Simulation summary

Q: What does HLE17 give for the (001) surface plane of Ir2 Mo1 [I4_1/amd] (slab thickness = 11.5 Å)?
A: The theoretical band gap is 0.00 eV.

Task: estimate the PET-MAD-S 1.6 (machine-learned potential) result for the (11-20) surface of CaAlSiH [P3m1] (6.2 Å film).
Answer: surface energy 1.07 J/m2

Q: What does DFT-PBEsol give for the (10-10) surface plane of Al1 La6 Sb2 [P-62m] (slab thickness = 14.7 Å)?
A: The density of states within about 0.2 eV of the Fermi level is 1.458 states/eV per atom.

Q: What does DFT-r2SCAN give for Te substituting for Cu in Cu2ZnSnSe4 [I-42m] (1 in 8)?
A: The lattice constant a is 5.745 Å, the lattice constant c is 11.52 Å, the mean distance from the doped site to its 4 nearest neighbours is 2.871 Å and the change in volume per atom is 2.728 %.

Task: estimate the DFT-HSE06 result for Fe1 Pd1 Pt3 [Cm].
Answer: volume 14.8 Å³/atom

Task: estimate the GAM result for Ag2Cu7 [Immm] (remark: doubtful: it includes the strain energy of another functional's geometry).
Answer: energy of formation 0.10 eV/atom

Task: estimate the SevenNet-0 (machine-learned potential) result for Ag1 La3 Pd2 [R-3c].
Answer: energy of formation -0.60 eV/atom

Q: What does DFT-HSE06 give for C40 vanadium disilicide [P6_222]?
A: The theoretical band gap is 0.00 eV.
Experiment gives it a band gap of 0 eV (a metal, no gap).